DFT results

Crystal, Space group, Case, Functional, Remark, γ_surf [J/m2]
SrCa₂Zn₂Ga₂, R3̄m, "(112̄0) face, 9.0 Å slab", HSE06, doubtful: it includes the strain energy of another functional's geometry, 0.84